Calculated properties

| crystal | symmetry | case | theory | remark | charge transition level ε(+3/+2) in the bulk, relative to the VBM [eV] | charge transition level ε(+2/+1) in the bulk, relative to the VBM [eV] | charge transition level ε(+1/0) in the bulk, relative to the VBM [eV] | charge transition level ε(0/-1) in the bulk, relative to the VBM [eV] | charge transition level ε(-1/-2) in the bulk, relative to the VBM [eV] |
|---|---|---|---|---|---|---|---|---|---|
| aluminium nitride | P6$_3$mc | N vacancy at the a-type threading edge dislocation, Burgers vector 1/3⟨11-20⟩, line along [0001], glide plane (1-100), core structure: 4 ring, one defect per 10.0 Å of line | HSE06 on r2SCAN geometries | not checked against measurements | 0.79 | 0.89 | 4.23 | 4.75 | 5.45 |